When diffusion of copper in bulk ruthenium is calculated with rev-vdW-DF2 (remark: the same calculation in r2SCAN missed its lab check), the E$_m$(Cu_Ru–V_Ru) is 2.07 eV.